Computed values

According to r²SCAN+rVV10, a surface O atom (bonded to Si, and to In of the adsorbate; 0.3 Å below the adsorbate-free surface's top heavy atom) beside the adsorbed product of the step O-InMe2* + O3 → O-InMe(OOOMe)* (earlier: InMe3 binds at O-H and loses Me as CH4) on (101)-oriented α-cristobalite SiO₂ with a single-silanol surface concentration of 4.9 × 10¹⁴ cm⁻² (surface coverage 0.61 nm⁻²) (remark: the product may have lower forms) has an O–Si bond length of 1.58 Å and an interatomic distance of the O-In bond (substrate to adsorbate) of 2.02 Å.